{"formula": "Ce3O", "sg": "P6_322, hexagonal", "xc": "r2SCAN meta-GGA", "shear modulus G [GPa]": 25, "Young's modulus (Y) [GPa]": 61}